Computed values

formula; space group; system; method; result
Ga3In3P2Sb4; Cm; +1.5% biaxial strain in the (001) plane; r2SCAN; "energy relative to the unstrained cell 4.484 meV/atom; mean in-plane stress, positive in tension 1.659 GPa"
Ni1 Si1 V1; Pnma; +2.4% [001] uniaxial strain; MACE-MPA-0 (machine-learned potential); "energy relative to the unstrained cell 4.139 meV/atom; uniaxial stress, positive in tension 4.599 GPa"